Calculated properties

| formula | system | functional | remark | result |
|---|---|---|---|---|
| free-standing (110) slab of tetragonal (P42/nmc) ZrO2 with 6 cation layers | Miller indices referred to a 3.6 × 3.6 × 5.2 Å cell, clean surface | HSE06 on r2SCAN+rVV10 geometries | not checked against measurements; it may have no barrier to the lower form; only metastable; the k-mesh can miss a band edge | energy from the valence band maximum to the vacuum level (average of both surfaces) 8.14 eV; mean of the top- and bottom-surface EAs 3.44 eV; calculated electronic band gap (counting any surface states) 4.71 eV |
| polar o-phase (Pca21) HfO2 (111) film with 2 layers of metal ions and vacuum on both sides | polar c axis, bare surfaces | one-shot HSE06 on r2SCAN+rVV10 orbitals and geometries | this method missed its lab check; the k-mesh can miss a band edge | bulk-referenced ionization potential of the positively polarized surface 7.67 eV; bulk-referenced ionization potential of the negatively polarized surface 8.49 eV |
| substrate-free Hf0.5Zr0.5O2 film 6 cation layers thick, cut parallel to the (111) plane of the monoclinic P21/c crystal | alternating Hf and Zr planes, bare surfaces | r2SCAN+rVV10 | not checked against measurements; the k-mesh can miss a band edge | energy from the valence band maximum to the vacuum level (average of both surfaces) 7.13 eV; mean of the top- and bottom-surface EAs 2.92 eV; calculated electronic band gap (counting any surface states) 4.21 eV |
| free-standing brookite TiO2(100) slab with 6 cation layers | 1 O replaced with 1 NH per face per 28 Å² surface unit cell, indices based on a 9.2 × 5.4 × 5.1 Å unit cell | one-shot HSE06 on r2SCAN+rVV10 orbitals and geometries | not checked against measurements; sensitive to the arrangement of H; the k-mesh can miss a band edge | energy from the valence band maximum to the vacuum level (average of both surfaces) 7.01 eV |
| a free-standing (10-10) film of 6 cation layers cut from wurtzite (P63mc) AlN | 2×1 cell, with 3 H2O taken up on each face per 31 Å² cell | one-shot HSE06 on r2SCAN+rVV10 orbitals and geometries | this method missed its lab check; some molecules are loosely bound and turn easily; sensitive to the arrangement of H; the k-mesh can miss a band edge | mean bulk-based ionization potential (IP) of the top and bottom surfaces 7.02 eV |
| free-standing α-Ga2O3(11-20) slab (corundum, R-3c) with 6 cation layers | top and bottom surfaces each with 2 H2O added per 39 Å², Miller indices of the 5.0 × 5.0 × 13.4 Å cell | r2SCAN+rVV10 | the same calculation in HSE06 missed its lab check; sensitive to the arrangement of H; the k-mesh can miss a band edge | mean bulk-based ionization potential (IP) of the top and bottom surfaces 6.58 eV |
| self-standing CeO2(110) film of 8 cationic layers derived from the bulk Fm-3m fluorite structure | bare slab, in-plane cell relaxed, areas from the unrelaxed cell | one-shot HSE06 on r2SCAN+rVV10 orbitals and geometries | this method missed its lab check; the k-mesh can miss a band edge | mean bulk-based ionization potential (IP) of the top and bottom surfaces 6.06 eV |
| a free-standing (100) film of 12 cation layers cut from rock salt (Fm-3m) ZnO | bare | r2SCAN+rVV10 | not checked against measurements; the k-mesh can miss a band edge | energy from the valence band maximum to the vacuum level (average of both surfaces) 5.26 eV; mean of the top- and bottom-surface EAs 3.83 eV; calculated electronic band gap (counting any surface states) 1.43 eV |
| polar o-phase (Pca21) ZrO2 (100) film with 6 layers of metal ions and vacuum on both sides | polar axis c, 1×2 cell, bare, doped with 1 La for Zr and 1 interstitial H per 51 Å² cell, dopants in the outermost cation layer | one-shot HSE06 on r2SCAN+rVV10 orbitals and geometries | not checked against measurements; the doped film is only metastable; the k-mesh can miss a band edge | ionisation energy at the face closer to the dopants 7.45 eV; E_vac − E_VBM at the far surface 8.35 eV; depth of the conduction band minimum below the vacuum level of the face near the dopants 2.22 eV; electron affinity E_ea of the film face away from the dopants 3.12 eV; calculated electronic band gap (counting any surface states) 5.23 eV |
| 11-cation-layer free-standing (11-20) slab of hexagonal wurtzite GaN (P63mc) | uncovered surfaces | one-shot HSE06 on r2SCAN+rVV10 orbitals and geometries | this method missed its lab check; the k-mesh can miss a band edge | mean bulk-based ionization potential (IP) of the top and bottom surfaces 6.64 eV |
| polar o-phase (Pca21) HfO2 (001) film with 6 layers of metal ions and vacuum on both sides | polar axis c, 1×2 cell, with 2 × (OH⁻ added on the positive face and H⁺ added on the negative face), doped with 1 La for Hf and 1 interstitial H per 52 Å² cell, dopants in the outermost cation layer at the polarization's positive face | one-shot HSE06 on r2SCAN+rVV10 orbitals and geometries | not checked against measurements; includes a lasting rearrangement of the host; sensitive to the arrangement of H; the k-mesh can miss a band edge | ionization energy (IE) of the surface toward which the polarization points 7.09 eV; ionization potential (IP) of the negative polar face 6.40 eV; P+ surface electron affinity 2.02 eV; electron affinity (negative polarization face) 1.32 eV; calculated electronic band gap (counting any surface states) 5.08 eV |